Simulation summary

zinc-blende GeSi (space group F-43m), S on Ge's site, ordered model, neutral
functional: HSE06 (partly with r2SCAN force constants) + T-matrix
remark: not checked against measurements; rough, as its electronic state depends on the k-points; the real, disordered material conducts heat much less well; rough, as a distortion around the defect is nearly unstable; the force constants are rough
lowest phonon resonance frequency (sharp or broad resonance) in the scattering phase shifts: 1.4 THz

C (space group Fd-3m), Ca on C's site, neutral
functional: r2SCAN + T-matrix
remark: not checked against measurements; rough, as its electronic state depends on the k-points; sensitive to a small gap between the defect's levels
lowest phonon resonance frequency (sharp or broad resonance) in the scattering phase shifts: 6.0 THz

sphalerite zinc telluride, substitutional P impurity at the Te site (P_Te), net charge -1 e
functional: r2SCAN + T-matrix
remark: not checked against measurements; the defect's scattering is probably a little low; a charged defect's resonance can depend on the cell's size
lowest phonon resonance frequency (sharp or broad resonance) in the scattering phase shifts: 2.5 THz

B3 aluminium antimonide, substitutional N impurity at the Sb site (N_Sb), charge state -1, 1 unpaired electron
functional: PBEsol (partly with r2SCAN force constants) + T-matrix
remark: not checked against measurements; the defect's scattering is probably a little low; a charged defect's resonance can depend on the cell's size; leaves out scattering by the defect's spin or reorientation
lowest phonon resonance frequency (sharp or broad resonance) in the scattering phase shifts: 2.8 THz

diamond cubic elemental silicon (space group #227), Au on a lattice site (Au_Si), net charge +1 e
functional: r2SCAN + T-matrix
remark: not checked against measurements; rough, as its electronic state depends on the k-points; rough, as an atom is too loosely held to be harmonic; sensitive to a small gap between the defect's levels
lowest phonon resonance frequency (sharp or broad resonance) in the scattering phase shifts: 1.0 THz

bixbyite indium sesquioxide, Fe at an interstitial site (Fe_i), q = +2, 4 unpaired spins
functional: r2SCAN + T-matrix
remark: not checked against measurements; the defect's scattering is probably a little low; a charged defect's resonance can depend on the cell's size; leaves out scattering by the defect's spin or reorientation; rough, as an atom is too loosely held to be harmonic
lowest phonon resonance frequency (sharp or broad resonance) in the scattering phase shifts: 0.82 THz

wurtzite aluminium nitride, Co at an interstitial site (Co_i), q = +1, 2 unpaired spins
functional: PBEsol (partly with r2SCAN force constants) + T-matrix
remark: not checked against measurements; the defect's scattering is probably a little low; a charged defect's resonance can depend on the cell's size; leaves out scattering by the defect's spin or reorientation
lowest phonon resonance frequency (sharp or broad resonance) in the scattering phase shifts: 4.0 THz

rocksalt magnesia, substitutional B impurity at the O site (B_O), charge-neutral, N↑ − N↓ = 3
functional: PBEsol (partly with r2SCAN force constants) + T-matrix
remark: not checked against measurements; leaves out scattering by the defect's spin or reorientation
lowest phonon resonance frequency (sharp or broad resonance) in the scattering phase shifts: 9.8 THz

wurtzite beryllia (space group #186), substitutional C impurity at the Be site (C_Be), q = -4, C displaced from the lattice site on relaxation, similar to a vacancy–interstitial complex
functional: PBEsol (partly with r2SCAN force constants) + T-matrix
remark: not checked against measurements; the defect's scattering is probably a little low; a charged defect's resonance can depend on the cell's size
lowest phonon resonance frequency (sharp or broad resonance) in the scattering phase shifts: 5.4 THz

3C-carborundum, substitutional Zn impurity at the Si site (Zn_Si), net charge -2 e
functional: r2SCAN + T-matrix
remark: not checked against measurements; the defect's scattering is probably a little low; a charged defect's resonance can depend on the cell's size
lowest phonon resonance frequency (sharp or broad resonance) in the scattering phase shifts: 5.5 THz

wurtzite gallium(III) nitride (space group #186), substitutional Ag impurity at the Ga site (Ag_Ga), net charge -2 e
functional: r2SCAN + T-matrix
remark: not checked against measurements; the defect's scattering is probably a little low; a charged defect's resonance can depend on the cell's size
lowest phonon resonance frequency (sharp or broad resonance) in the scattering phase shifts: 2.1 THz

cubic boron monoarsenide (space group #216), Si at an interstitial site (Si_i), net charge +2 e
functional: PBEsol (partly with r2SCAN force constants) + T-matrix
remark: not checked against measurements; from a small supercell, whose images affect the defect strongly
lowest phonon resonance frequency (sharp or broad resonance) in the scattering phase shifts: 5.3 THz

rutile stannic oxide (space group #136), Fe at an interstitial site (Fe_i), q = +2, 4 unpaired spins
functional: PBEsol (partly with r2SCAN force constants) + T-matrix
remark: not checked against measurements; the defect's scattering is probably a little low; a charged defect's resonance can depend on the cell's size; leaves out scattering by the defect's spin or reorientation
lowest phonon resonance frequency (sharp or broad resonance) in the scattering phase shifts: 2.5 THz

zinc-blende GaP (space group F-43m), Na on Ga's site, charge -2
functional: HSE06 (partly with r2SCAN force constants) + T-matrix
remark: not checked against measurements; the defect's scattering is probably a little low; a charged defect's resonance can depend on the cell's size
lowest phonon resonance frequency (sharp or broad resonance) in the scattering phase shifts: 2.2 THz

diamond-cubic germanium, Ta on a lattice site (Ta_Ge), q = -1, 2 unpaired spins
functional: PBEsol (partly with r2SCAN force constants) + T-matrix
remark: not checked against measurements; leaves out scattering by the defect's spin or reorientation; from a small supercell, whose images affect the defect strongly; the host's gap nearly or wholly closes in this functional; sensitive to a small gap between the defect's levels
lowest phonon resonance frequency (sharp or broad resonance) in the scattering phase shifts: 1.5 THz

monoclinic gallia, substitutional Se impurity at the O site (Se_O), uncharged defect, 3-coordinated O site shared by two Ga octahedra
functional: r2SCAN + T-matrix
remark: not checked against measurements
lowest phonon resonance frequency (sharp or broad resonance) in the scattering phase shifts: 3.4 THz

monoclinic HfO2 (space group P21/c), Ni on Hf's site, charge -2, 2 unpaired electrons
functional: HSE06 (partly with r2SCAN force constants) + T-matrix
remark: not checked against measurements; the defect's scattering is probably a little low; a charged defect's resonance can depend on the cell's size; leaves out scattering by the defect's spin or reorientation; the host's anharmonic force constants fit less well than usual
lowest phonon resonance frequency (sharp or broad resonance) in the scattering phase shifts: 4.3 THz

ZnInGaO4 (IGZO) (space group #160), substitutional Hf impurity at the Zn site (Hf_Zn), ordered approximant, net defect charge +2 e
functional: PBEsol (partly with r2SCAN force constants) + T-matrix
remark: not checked against measurements; the defect's scattering is probably a little low; a charged defect's resonance can depend on the cell's size; the real, disordered material conducts heat much less well
lowest phonon resonance frequency (sharp or broad resonance) in the scattering phase shifts: 2.5 THz

zinc-blende AlAs (space group F-43m), Ta on Al's site, charge +2
functional: PBEsol (partly with r2SCAN force constants) + T-matrix
remark: not checked against measurements; the defect's scattering is probably a little low; a charged defect's resonance can depend on the cell's size; from a small supercell, whose images affect the defect strongly
lowest phonon resonance frequency (sharp or broad resonance) in the scattering phase shifts: 1.8 THz

c-boron monophosphide, substitutional Zr impurity at the B site (Zr_B), relaxed off-site Zr configuration, +1 charge state
functional: PBEsol (partly with r2SCAN force constants) + T-matrix
remark: not checked against measurements; from a small supercell, whose images affect the defect strongly
lowest phonon resonance frequency (sharp or broad resonance) in the scattering phase shifts: 3.9 THz

zincblende gallium(III) arsenide, Cr at an interstitial site (Cr_i), q = +1, 5 unpaired spins
functional: HSE06 (partly with r2SCAN force constants) + T-matrix
remark: not checked against measurements; the defect's scattering is probably a little low; a charged defect's resonance can depend on the cell's size; leaves out scattering by the defect's spin or reorientation
lowest phonon resonance frequency (sharp or broad resonance) in the scattering phase shifts: 3.6 THz

zincblende zinc(II) selenide (space group #216), vacancy on Zn's site, net charge -2 e
functional: PBEsol (partly with r2SCAN force constants) + T-matrix
remark: not checked against measurements; the defect's scattering is probably a little low; a charged defect's resonance can depend on the cell's size; a lower structure may have been missed; this charge state may not be the stable one
lowest phonon resonance frequency (sharp or broad resonance) in the scattering phase shifts: 2.9 THz

β-trisilicon tetranitride, Fe at an interstitial site (Fe_i), q = +1, 3 unpaired spins
functional: HSE06 (partly with r2SCAN force constants) + T-matrix
remark: not checked against measurements; the defect's scattering is probably a little low; a charged defect's resonance can depend on the cell's size; leaves out scattering by the defect's spin or reorientation; this method makes the pure crystal's conductivity far too high
lowest phonon resonance frequency (sharp or broad resonance) in the scattering phase shifts: 3.8 THz

zincblende indium(III) phosphide (space group #216), C at an interstitial site (C_i), net charge +2 e
functional: HSE06 (partly with r2SCAN force constants) + T-matrix
remark: not checked against measurements; the defect's scattering is probably a little low; a charged defect's resonance can depend on the cell's size; from a small supercell, whose images affect the defect strongly
lowest phonon resonance frequency (sharp or broad resonance) in the scattering phase shifts: 1.3 THz